Calculated properties

Task: estimate the r²SCAN with half a core hole result for an O atom (neighbours Zn at 1.91 Å (which has 4 O), In at 2.07 Å (4 O), In at 2.20 Å (5 O); 2.87 Å from the defect) at an O vacancy (charge 0; the missing O was bonded to 3 In; nearest metals In at 1.8 Å, In at 1.9 Å, In at 2.3 Å, Ga at 3.2 Å and Zn at 3.6 Å) in InGaZnO$_4$ in a low-density amorphous state at 4.75 g/cm³ (broadened by 1 eV, energy scale aligned to the experimental peak of ZnO) (remark: such values missed their lab check; a learned potential made the glass).
Answer: X-ray absorption onset E$_{onset}$ at the O K edge (0.25 Mb criterion) 530.19 eV, O K-edge absorption centroid position in the 528–548 eV window 538.25 eV, X-ray absorption peak energy E$_p$ (O K edge, 1st of 4 peaks) 531.1 eV, energy of the 2nd of 4 peaks in the O K-edge XANES 534.6 eV, oxygen K-edge NEXAFS peak position (3rd peak out of 4) 538.5 eV and position of the 4th of 4 absorption peaks at the O K edge 544.3 eV